[LDA] BaO6SnTi2 (space group Fm-3m, No. 225) (remark: doubtful): effective mass of electrons = 0.59 mₑ
[PBEsol] alpha-Ga4GeO8 (space group C2/m), +2.25% shear strain between [010] and [001]: effective mass of electrons = 0.26 mₑ